Calculated properties

Crystal	Symmetry	observed	Theory	Result
Ba7AgGa5Se15	P31c, no. 159	-	r²SCAN+rVV10	density 5.32 g/cm3; decomposition energy ΔEd (compound minus competing phases) 0 meV/atom; cohesive energy 4.24 eV/atom
NiIr11PtCdSn12Bi2	P3m1, no. 156	-	DFT-r2SCAN	density 12.68 g/cm3; decomposition energy ΔEd (compound minus competing phases) 44 meV/atom; cohesive energy 4.98 eV/atom; DOS at the Fermi level 0.41 per eV per atom
PbY6Ge2S14	P3, no. 143	-	DFT-r2SCAN	density 4.41 g/cm3; decomposition energy ΔEd (compound minus competing phases) 74 meV/atom; cohesive energy 5.00 eV/atom
1T-GeS2	P-3m1, no. 164	GeS2 (phase not stated): density 2.94 g/cm³ (287 K)	vdW-DF-cx	density 3.88 g/cm3; decomposition energy ΔEd (compound minus competing phases) 60 meV/atom
GaS2	P-4m2, no. 115	-	optB86b-vdW	density 3.24 g/cm3; decomposition energy ΔEd (compound minus competing phases) 254 meV/atom; DOS at the Fermi level 0.41 per eV per atom
CaPtSi	P2_13, no. 198	-	DFT-r2SCAN	density 6.85 g/cm3; decomposition energy ΔEd (compound minus competing phases) -34 meV/atom; cohesive energy 5.22 eV/atom; DOS at the Fermi level 0.18 per eV per atom
Cu3S2	R-3m, no. 166	-	DFT-PBEsol	density 5.60 g/cm3; decomposition energy ΔEd (compound minus competing phases) 32 meV/atom; DOS at the Fermi level 0.53 per eV per atom
Si6Se	Pmma	-	r²SCAN+rVV10	density 2.77 g/cm3; decomposition energy ΔEd (compound minus competing phases) 33 meV/atom; cohesive energy 4.59 eV/atom